DFT results

formula & symmetry & case & functional & remark & surface energy [J/m²] \\
\hline
AlMoRu & I4mm, #107 & (110) surface plane, thickness t = 6.2 Å & LDA & doubtful: it includes the strain energy of another functional's geometry & 2.8 \\
AsCsH2 & Cm, #8 & (010) surface plane, thickness t = 8.9 Å & r2SCAN & - & 0.2 \\
AgCuInPd2 & R3m, #160 & (11-20) surface plane, thickness t = 4.3 Å & r2SCAN & - & 1.1 \\
CdHgSe3Zn & Cm, #8 & (010) surface plane, thickness t = 6.3 Å & SCAN+rVV10 & doubtful: it includes the strain energy of another functional's geometry & 0.4 \\
F6MnNaRb2 & I4/mmm, #139 & (100) surface plane, thickness t = 11.7 Å & PBEsol & - & 0.4 \\
Ni2Y3Zn & P4/mmm, #123 & (101) surface plane, thickness t = 12.9 Å & r2SCAN & - & 1.5 \\
ZrPd3 & I4/mmm & (100) surface, 4.0 Å film & r2SCAN+rVV10 & doubtful: it includes the strain energy of another functional's geometry & 2.3 \\
Ag3Pt2 & I4/mmm, #139 & (101) surface plane, thickness t = 8.3 Å & r2SCAN & - & 1.3 \\
CdSbTl & Pnma, #62 & (010) surface plane, thickness t = 7.4 Å & r2SCAN+SOC & - & 0.3 \\
FrLuSe2 & R-3m, #166 & (11-20) surface plane, thickness t = 6.2 Å & HSE06 & - & 0.5 \\
TaTiW2 & F-43m, #216 & (110) surface plane, thickness t = 4.5 Å & PBEsol & - & 2.8 \\
Ca3VN3 & Cmcm & (001) surface, 10.0 Å film & MACE-MPA-0 (machine-learned potential) & - & 0.7 \\
Au5Pd4 & I4/mmm, #139 & (100) surface plane, thickness t = 4.3 Å & LDA & doubtful: it includes the strain energy of another functional's geometry & 2.1 \\
Be2HgZnSe4 & Cm & (010) surface, 3.9 Å film & r2SCAN & - & 0.2 \\
Ru3W & I4/mmm, #139 & (100) surface plane, thickness t = 9.5 Å & TM & doubtful: it includes the strain energy of another functional's geometry & 3.7 \\
CuIn4Pd2 & R-3m, #166 & (10-11) surface plane, thickness t = 10.9 Å & vdW-DF3-opt2 & doubtful: it includes the strain energy of another functional's geometry & 0.8 \\
Mn2VZn & P4/mmm, #123 & (110) surface plane, thickness t = 4.1 Å & PBEsol & doubtful & 2.3 \\
ordered Mg0.5Zn0.5O & Pmma, #51 & (100) surface plane, thickness t = 10.6 Å & PBEsol & - & 0.9 \\
BaLiP & P6_3/mmc, #194 & (11-20) surface plane, thickness t = 6.7 Å & PBEsol & - & 0.9 \\
CSi2 & I-4m2, #119 & (100) surface plane, thickness t = 9.7 Å & MACE-MPA-0 (machine-learned potential) & - & 1.7 \\
MgPd8 & I4/mmm, #139 & (110) surface plane, thickness t = 11.7 Å & r2SCAN+SOC & - & 1.7 \\
Ca2CuPd2 & Immm, #71 & (100) surface plane, thickness t = 6.4 Å & r2SCAN & - & 1.1 \\
NbRuTaW & F-43m, #216 & (110) surface plane, thickness t = 4.5 Å & WC & doubtful: it includes the strain energy of another functional's geometry & 3.0 \\
Ag3Cu & P4/nmm & (001) surface, 15.3 Å film & SevenNet-0 (machine-learned potential) & - & 0.8 \\
Ni5Ru4V4 & I4/m, #87 & (100) surface plane, thickness t = 4.6 Å & PBEsol & - & 3.1 \\
F6MgPb & R-3, #148 & (11-20) surface plane, thickness t = 10.6 Å & r2SCAN & - & 0.7 \\
MgScZnIn & F-43m & (110) surface, 12.0 Å film & r2SCAN+SOC & doubtful: it includes the strain energy of another functional's geometry & 0.9 \\
Zr5Mo & P4/mmm & (101) surface, 9.5 Å film & r2SCAN & - & 1.9 \\
BaO3Ti & C2/m, #12 & (001) surface plane, thickness t = 6.0 Å & r2SCAN & - & 0.8 \\
MgTaIr2 & P4/mmm & (110) surface, 8.5 Å film & vdW-DF3-opt1 & doubtful: it includes the strain energy of another functional's geometry & 2.4 \\
EuFeO3 & Pnma & (100) surface, 10.7 Å film & PET-OMat-S (machine-learned potential) & not the ground state & 0.9 \\
Bi2GeZr6 & P-62m, #189 & (10-10) surface plane, thickness t = 6.6 Å & HSE06 & doubtful: it includes the strain energy of another functional's geometry & 1.4 \\